Computed values

* gaseous Ru(acac)3⁻, singlet, anion of: tris(acetylacetonato)ruthenium: ωB97X-D3(BJ) net atomic charge of ruthenium in the Hirshfeld scheme 0.43 e, Hirshfeld charge on each acetylacetonato ligand -0.48 e
* Ge/Rh(111) surface alloy with 0.25 ML Ge in the top layer: r2SCAN+rVV10 (remark: the slab's magnetism may be an artefact; the added element's arrangement is assumed) work function φ 5.00 eV
* polar orthorhombic (Pca21) Hf0.5Zr0.5O2 with Te on 6.25% of the cation sites, stress-free, one quasi-random Hf15Zr15Te2O64 cell, single domain, axis 1 the long one and 3 along the polarization as counted from fluorite: LDA (remark: not checked against measurements) elastic stiffness C44 91 GPa, elastic stiffness C55 97 GPa, elastic stiffness C66 129 GPa
* MoS2 (P63/mmc), 2H polytype, in tension along [2-1-10], other stresses relaxed: r2SCAN+rVV10 (remark: the structure may change to another form before the highest stress) length of the most stretched Mo–S bond at 20% tensile strain 2.518 angstrom, length of the most stretched Mo–S bond at 22.5% tensile strain 2.529 angstrom, length of the most stretched Mo–S bond at 25% tensile strain 2.540 angstrom
* bare non-crystalline InGaZnO4, Si atom (in Cl3Si; bonded to 3 Cl, and to O of the surface) of reacted SiCl4 (split into Cl3Si (on O and Zn) and Cl (on Ga)), adsorbed at a surface density of 0.86 × 10¹⁴ per cm²: r2SCAN on r2SCAN+rVV10 geometries (remark: one small patch, and a learned potential made the glass; other products may be lower) atoms-in-molecules (AIM) charge on Si in the ground state 2.98 e, Bader charge on Si in the core-hole state, including the charge of the hole 2.62 e, ΔN_Bader of the adsorbate (core-hole state minus ground state, overestimates charge transfer) 0.31
* β-Ga2O3, Pd_Ga defect, most stable geometry for each charge state: DD-r2SCAN (remark: not checked against measurements) charge-state transition level (−/0) referenced to the VBM 3.63 eV, pressure dependence of the (0/-1) level above EV, d(ET − EV)/dP 29 meV/GPa, ∂(E_CBM − ε(0/-1))/∂P 16 meV/GPa
* clean tungsten (110) surface, reaction Mo(PhEt)2 → C16H19Mo* + H* (by C-H scission; Mo(PhEt)2 = bis(ethylbenzene)molybdenum) at a full inhibitor layer of 3-hexyne (bound by hexyne → C6H9* + ½ H2; 3.4 per nm²), 1.48 nm² of surface per supercell: r2SCAN+rVV10 (remark: not checked against measurements; a structure isn't fully relaxed) energy of the transition state with respect to the separated reactants 1.20 eV, TS energy on the inhibited surface relative to that on the uninhibited surface, each at its best site 5.10 eV, ΔE, separated reactants → adsorbed products 0.56 eV
* AlN(10-10), with one F on each top Al and one H on each top N, Hf atom (bonded to 4 Cl, and to 2 F of the surface) of intact adsorbed HfCl4, coverage 1.08 per nm²: r2SCAN on r2SCAN+rVV10 geometries atoms-in-molecules (AIM) charge on Hf in the ground state 2.44 e, Bader charge on Hf in the core-hole state, including the charge of the hole 2.47 e, ΔN_Bader of the adsorbate (core-hole state minus ground state, overestimates charge transfer) 0.13
* Si-Ge bond breaking by OH⁻(aq) in SiGe modeled as a SiH2(OH)-Ge(SiH3)3 cluster, 3 additional explicit water molecules, 1 M etchant, direct pathway without adduct formation: ωB97M-V/SMD//B3LYP-D4 (remark: this method missed its lab check; ωB97M-V's barriers for Ge and SiGe are far above those from measured etch rates) Δ‡G at 25 °C (greatest increase from the reactants or any preceding local minimum) 61.4 kJ mol⁻¹, common logarithm of the transition-state theory (TST) rate per bond per second in 1 molar etchant at 25 °C 2.0, log_10 of the second-order transition-state theory rate constant per bond in M⁻¹ s⁻¹ (25 °C, dilute limit) 4.8
* third transition state in the aqueous cleavage of the Si-O bond of Si(CH3)(OH)2-OH (a cluster model of a low-k organosilicate) by HF, 3 further explicit waters, etchant at 1 mol/L, associative path; at this point: Si-O breaks: B3LYP-D4/C-PCM interatomic distance r(Si-O) for the bond to the departing group 2.275 angstrom, magnitude of the unstable-mode frequency 130 cm-1
* pair of neutral Nb and Ba atoms in vacuum, different orbitals for different spins, lowest state found: scalar-relativistic MP2 (remark: unlike r2SCAN's) excess of α over β electrons at an interatomic distance of 2.2 Å 1
* conversion of surface-bound MoO2Br2 and SiH3 into surface-bound MoO2Br and SiH3Br on Mo(110): rev-vdW-DF2 (remark: this method missed its lab check; a much lower path may exist; only an estimate, as no saddle converged; further bonds break past the saddle) Ea relative to separately adsorbed reactants 4.68 eV
* gaseous Ni(CO)3(NCMe), name: (acetonitrile)tricarbonylnickel: ωB97M-V//ωB97X-D3(BJ) proportion of Ni 3d character in the vertically ionised molecular orbital 75 %, proportion of C 2p character in the vertically ionised molecular orbital 11 %, proportion of C 2s character in the vertically ionised molecular orbital 6 %, proportion of O 2p character in the vertically ionised molecular orbital 5 %, root-mean-square orbital radius r_rms of the electron removed by vertical ionization 1.3 angstrom
* amorphous oxide with a metal composition of In:Ga:Zn = 1:2:1, O atom (bonded to 3 Ga at 1.83 to 1.88 Å), defect-free quenched configuration #1: LAK on r2SCAN geometries (remark: such values missed their lab check; a learned potential made the glass) NQCC C_Q for ¹⁷O 4.99 MHz
* H-capped silicon (100)-(2×1) surface, one H on each atom of the dimers, reaction GeH4 → GeH3* + H* (opening one of the surface's Si-Si bonds), A = 1.18 nm², P = 10 Pa: transition-state theory on rev-vdW-DF2//r2SCAN+rVV10 (remark: this method missed its lab check on sticking probabilities) Arrhenius activation energy Ea with the adsorbed state as initial state, T = 250 °C 2.12 eV, log10 of the first-order rate constant for reaction of the adsorbed species, in s⁻¹, at 250 °C -7.9, log kb (base 10, backward reaction, s⁻¹) at 250 °C -8.7, log10 of the reaction probability per surface collision at 250 °C -21.2
* the gas-phase reaction YCl2(hmds) → YCl2 + hmds, hmds: bis(trimethylsilyl)amido: a collision-limit estimate on CCSD(T)//PBE0-D3(BJ) (remark: not checked against measurements) log10 k∞ (s⁻¹), upper bound, 200 °C -35.2, log10 k∞ (s⁻¹), upper bound, 300 °C -25.3, log10 k∞ (s⁻¹), upper bound, 400 °C -18.3
* B1 MgO, Y_Mg defect, q = +1: HSE06 Y–O interatomic distance (6 closest O neighbours) 2.18 angstrom, stretching force constant between yttrium and each of its 6 nearest oxygen atoms 6.6 eV/Å²
* bare NiAl(110) surface, C atom (bonded to 3 H, and to Al and 2 Ni of the surface) of intact adsorbed CH3, adsorbed at a surface density of 1.08 × 10¹⁴ per cm²: r2SCAN ΔSCF on r2SCAN+rVV10 geometries (remark: its lab check passed, but had no case like this) C 1s binding energy (referenced to the Fermi level, calibrated to one measured line) 284.04 eV
* tetragonal SnO, Fe_i defect: HSE06 (remark: a lower state may be missing; a further charge may be stable; this method missed its lab check) q_max (stable charge states) 1 e, lower end of the stable charge-state range 0.00 e
* gas-phase EI fragmentation LuH3 + e⁻ → [LuH2]⁺ + H + 2e⁻: CCSD(T)//ωB97X-D3(BJ) (remark: not checked against measurements) 0 K thermochemical threshold energy 9.47 eV
* α-PbO2-type TiO2 with 4 Ce substituted for Ti per 8 formula units, space group P1, single quasi-random configuration, relaxed stress-free cell: r2SCAN+rVV10 (remark: not checked against measurements; the α-PbO2-type cell is probably only metastable; the α-PbO2-type cell is partly reconstructed; the α-PbO2-type cell's phonons weren't tested) shortest unit-cell edge 5.058 angstrom, middle lattice parameter 5.247 angstrom, longest unit-cell edge 5.556 angstrom, V/f.u. 36.74 Å^3, Δr_max from ideal atomic positions 0.64 angstrom
* the gas-phase reaction ZrF3 → ZrF2 + F: CCSD(T)//PBE0-D3(BJ) (remark: not checked against measurements; a ground state's spin is unsure) ΔHr(T = 298 K) 673.7 kJ mol⁻¹
* Pt-Al compound Pt2Al3 (P-3m1), site-exchange disorder, direction-averaged, atomic motion neglected, long-range order 0.75, ordered limit 1, random limit 0: r2SCAN + Kubo-Greenwood on PBEsol geometries (remark: not checked against measurements; spin-orbit coupling, which is left out, would probably raise it) residual resistivity ρ0 117 uOhm cm
* an isolated pair of neutral H and Hf atoms, lowest electronic state found: scalar-relativistic r2SCAN E(next) − E(lowest) for the electron configurations found at R = 0.8 Å 0.32 eV, E(next) − E(lowest) for the electron configurations found at R = 0.9 Å 0.30 eV, E(next) − E(lowest) for the electron configurations found at R = 1 Å 0.25 eV, E(next) − E(lowest) for the electron configurations found at R = 1.1 Å 0.19 eV, E(next) − E(lowest) for the electron configurations found at R = 1.2 Å 0.14 eV, E(next) − E(lowest) for the electron configurations found at R = 1.3 Å 0.10 eV
* monoclinic HfO2 (P21/c), interstitial H next to interstitial O, charge +1, on the O site with 3 Hf at 2.04 to 2.14 Å, atom: O with 1 H at 0.98 Å, 3 Hf at 2.19 to 2.30 Å and 2 O at 2.51 to 2.53 Å, 1.0 Å from the defect: PBEsol ΔSCF on r2SCAN geometries (remark: such values missed their lab check) ΔEB(O 1s) relative to the same site in the perfect lattice 2.16 eV, O 1s BE shift referenced to the mean over O sites in the pristine host 1.93 eV
* monoclinic (P21/c) HfO2 with Y on 3.12% of the cation sites, Gd on 3.12% of the cation sites and compensating vacancies on 1.56% of the O sites, stress-free, one quasi-random Hf30YGdO63 cell: r2SCAN+rVV10 (remark: not checked against measurements) energy difference from the polar Pca2_1 phase, E − E(Pca2_1) -30.4 meV per formula unit
* (101) face of alpha-cristobalite SiO2 with 2.4 O-bound trimethylsilyl groups and 2.4 OH groups per square nanometre, C atom (in C7H6O; bonded to H, O and C, and to C of the surface) of reacted benzaldehyde (turned into C8H9O (with CH3 from the slab, on Si)), adsorbed at a surface density of 0.61 × 10¹⁴ per cm²: r2SCAN on r2SCAN+rVV10 geometries (remark: one of several forms of this termination; other products may be lower) atoms-in-molecules (AIM) charge on C in the ground state 0.55 e, Bader charge on C in the core-hole state, including the charge of the hole -0.53 e, ΔN_Bader of the adsorbate (core-hole state minus ground state, overestimates charge transfer) 0.61
* 4H-SiC, Nb_C defect, 4H structure, niobium relaxes away from the quasi-cubic carbon site, net charge +2, 1 electron unpaired: HSE06 (partly with r2SCAN force constants) + T-matrix (remark: not checked against measurements; the defect's scattering is probably a little low; a weak resonance can come from the cell's size; leaves out scattering by the defect's spin or reorientation; from a small supercell, whose images affect the defect strongly) ν_res for phonon scattering 4.6 THz
* a Ga dangling bond (backed by three N) with added H near the interface of SiO2 on GaN(1-100), 0.6 Å into the GaN from interface 1: r2SCAN (remark: one site in one model; a lower structure may be missing; the passivant doesn't stay bonded at the defect; the defect moves or rebonds away from this site; not checked against measurements) H binding energy at fixed charge state q = +1 (free-atom reference, positive = bound) 1.85 eV, H binding energy Eb (free-atom reference, EF at the GaN VBM, positive = bound) 3.55 eV, H binding energy Eb (free-atom reference, positive if bound, EF at GaN midgap) 2.37 eV
* Ru-Al compound RuAl (Pm-3m), Mn diffusing by the vacancy mechanism, substituting for Al, as a complex with a vacant Al site: r2SCAN (remark: not checked against measurements; the vacancy wasn't relaxed in its final electronic state) binding energy of the solute–vacancy pair (positive values mean binding) 0.01 eV
* O substituting for one Ru atom in the first layer of the Ru(10-10) surface, structural relaxation displaces oxygen from the site: r2SCAN+rVV10 on rescaled rev-vdW-DF2 geometries (remark: the same calculation in rev-vdW-DF2 missed its lab check on pure metals; metastable, as the impurity lies lower away from the site) E_sub (O from H2O(g) − H2(g), Ru to Ru(s)) 0.79 eV, energy of segregation from the corresponding site 4.6 Å deep to this site (negative if favorable) -3.01 eV
* amorphous In-Ga-Zn oxide (In:Ga:Zn = 2:1:1), O atom (neighbours In at 2.15 Å (which has 5 O), In at 2.23 Å (5 O), In at 2.27 Å (6 O), In at 2.27 Å (6 O)), defect-free, quenched sample 7: LAK ΔSCF on r2SCAN geometries (remark: not checked against measurements; a learned potential made the glass) XPS chemical shift ΔEb of the O 1s level relative to its mean in the defect-free film -0.24 eV